Calculated properties

| formula | case | functional | remark | ¹¹⁵In quadrupole coupling C_Q (eQV_zz/h) [MHz] |
|---|---|---|---|---|
| InGaZnO₄ in a low-density amorphous state at 4.75 g/cm³ | In atom (bonded to 5 O; 2.53 Å from the defect) at interstitial H (charge +1; as a hydroxyl; nearest metals In at 2.5 Å, In at 2.5 Å, Zn at 2.6 Å, In at 2.7 Å and In at 2.7 Å) | LAK on r²SCAN geometries | such values missed their lab check, which had only other elements; a learned potential made the glass | -171 |